Calculated properties

An In atom (bonded to 6 O; 3.75 Å from the defect) at an O vacancy holding one H (charge -1; as H on metal; the missing O was bonded to 3 In; nearest metals In at 1.7 Å, In at 2.3 Å, In at 2.5 Å, In at 3.0 Å and In at 3.0 Å) in amorphous In-Zn oxide (In:Zn = 2:1) was studied in HSE06 on r2SCAN geometries (remark: such values missed their lab check, which had only other elements; a learned potential made the glass; the structure isn't a minimum in HSE06; it may ionize in a larger cell; metals trap two of the electrons, and in HSE06 such forms are almost never as stable as charge +1), where its ¹¹⁵In nuclear quadrupole coupling constant (C_Q) equals 155 MHz. An In atom (bonded to 5 O and 1 H; to 6 O without the defect; 2.01 Å from the defect) at an O vacancy holding one H (charge +1; as H on metal; the missing O was bonded to 3 In and 1 Zn; nearest metals In at 2.1 Å, In at 2.2 Å, Zn at 2.6 Å, In at 2.7 Å and Zn at 2.9 Å) in a-In–Ga–Zn–O with cation ratio In:Ga:Zn = 3:1:1 was studied in HSE06 on r2SCAN geometries (remark: such values missed their lab check, which had only other elements; a learned potential made the glass), where its ¹¹⁵In nuclear quadrupole coupling constant (C_Q) equals -119 MHz. Within r2SCAN meta-GGA, an In atom (bonded to 5 O at 2.07 to 2.56 Å) in a-In–Ga–Zn–O with cation ratio In:Ga:Zn = 10:1:1 (defect-free, quenched sample 5) (remark: such values missed their lab check, which had only other elements; a learned potential made the glass) is found to have a ¹¹⁵In nuclear quadrupole coupling constant (C_Q) of 237 MHz and an EFG tensor asymmetry of 0.37. Within r2SCAN meta-GGA, an In atom (bonded to 5 O at 2.07 to 2.33 Å) in indium zinc oxide (amorphous, 5 In per 1 Zn) (defect-free, quenched sample 7) (remark: such values missed their lab check, which had only other elements; a learned potential made the glass) is found to have a ¹¹⁵In nuclear quadrupole coupling constant (C_Q) of 163 MHz and an EFG tensor asymmetry of 0.36. An In atom (bonded to 6 O and 1 H; to 6 O without the defect; 2.07 Å from the defect) at an O vacancy holding two H (charge +2; as one H on metal and a hydroxyl; the missing O was bonded to 3 In and 1 Ga; nearest metals In at 2.1 Å, Ga at 2.2 Å, In at 2.2 Å, In at 2.5 Å and In at 3.4 Å) in indium gallium oxide (amorphous, 3 In per 1 Ga) was studied in r2SCAN meta-GGA (remark: such values missed their lab check, which had only other elements; a learned potential made the glass), where its ¹¹⁵In nuclear quadrupole coupling constant (C_Q) equals -59 MHz and its EFG tensor asymmetry equals 0.68. An In atom (bonded to 5 O; 3.53 Å from the defect) at interstitial H (charge -1; as H on metal; nearest metals Zn at 1.6 Å, Zn at 1.7 Å, Zn at 2.7 Å, In at 2.9 Å and Zn at 3.2 Å) in indium zinc oxide (amorphous, 1 In per 3 Zn) was studied in r2SCAN meta-GGA (remark: such values missed their lab check, which had only other elements; a learned potential made the glass; usually not the lowest form at this charge; includes a lasting rearrangement of the glass), where its ¹¹⁵In nuclear quadrupole coupling constant (C_Q) equals -117 MHz and its EFG tensor asymmetry equals 0.49. An In atom (neighbours O at 2.03, 2.08, 2.22 and 2.22 Å; H at 1.82 Å; nearest metal Ga at 2.92 Å; 1.82 Å from the defect) at an O vacancy holding one H (charge +1; as H on metal; the missing O was bonded to 3 In and 1 Ga; nearest metals In at 2.0 Å, In at 2.1 Å, Ga at 2.4 Å, In at 2.6 Å and In at 3.8 Å) in indium gallium oxide (amorphous, 1 In per 1 Ga) was studied in LAK on r2SCAN geometries (remark: such values missed their lab check, which had only other elements; a learned potential made the glass), where its ¹¹⁵In nuclear quadrupole coupling constant (C_Q) equals 203 MHz and its EFG tensor asymmetry equals 0.54. Within HSE06 on r2SCAN geometries, an In atom (bonded to 6 O at 2.08 to 2.38 Å) in indium gallium oxide (amorphous, 1 In per 2 Ga) (defect-free, quenched sample 8) (remark: such values missed their lab check, which had only other elements; a learned potential made the glass) is found to have a ¹¹⁵In nuclear quadrupole coupling constant (C_Q) of 207 MHz. An In atom (bonded to 4 O and 1 H; to 5 O without the defect; 1.89 Å from the defect) at an O vacancy holding one H (charge +1; as H on metal; the missing O was bonded to 2 In and 1 Zn; nearest metals Zn at 1.8 Å, In at 2.0 Å, In at 2.3 Å, In at 3.2 Å and Zn at 3.5 Å) in amorphous In-Zn oxide (In:Zn = 1:2) was studied in HSE06 on r2SCAN geometries (remark: such values missed their lab check, which had only other elements; a learned potential made the glass), where its ¹¹⁵In nuclear quadrupole coupling constant (C_Q) equals -82 MHz. Within HSE06 on r2SCAN geometries, an In atom (bonded to 4 O; to 5 O without the defect; 2.53 Å from the defect) at an O vacancy with two H 3.6 and 3.9 Å away (charge +2; as one H on metal and a hydroxyl; the missing O was bonded to 1 In and 3 Zn; the metals nearest to the vacant site are Zn at 1.7 Å, Zn at 2.2 Å, Zn at 2.2 Å, In at 2.5 Å and Zn at 3.0 Å) in a-In–Ga–Zn–O with cation ratio In:Ga:Zn = 2:1:3 (remark: such values missed their lab check, which had only other elements; a learned potential made the glass) is found to have a ¹¹⁵In nuclear quadrupole coupling constant (C_Q) of 458 MHz. An In atom (bonded to 6 O at 2.07 to 2.36 Å) (the lower in coupling of 2 such) in a-In–Ga–Zn–O with cation ratio In:Ga:Zn = 2:3:1 (defect-free, quenched sample 6) was studied in r2SCAN meta-GGA (remark: such values missed their lab check, which had only other elements; a learned potential made the glass), where its ¹¹⁵In nuclear quadrupole coupling constant (C_Q) equals -236 MHz and its EFG tensor asymmetry equals 0.60. Within r2SCAN meta-GGA, an In atom (bonded to 6 O and 1 H; to 6 O without the defect; 2.43 Å from the defect) at an O vacancy holding two H (charge 0; as two H on metals; the missing O was bonded to 2 In and 1 Ga; nearest metals Ga at 2.0 Å, In at 2.0 Å, In at 2.2 Å, Ga at 3.2 Å and Ga at 3.4 Å) in a-In–Ga–Zn–O with cation ratio In:Ga:Zn = 3:2:1 (remark: such values missed their lab check, which had only other elements; a learned potential made the glass) is found to have a ¹¹⁵In nuclear quadrupole coupling constant (C_Q) of -275 MHz and an EFG tensor asymmetry of 0.85.